Computed values

* Th2HfO6 [P2/c]: HSE06 calculated band gap 6.42 eV
* Sr2In3N2 [Pmmn]: r2SCAN calculated band gap 0.00 eV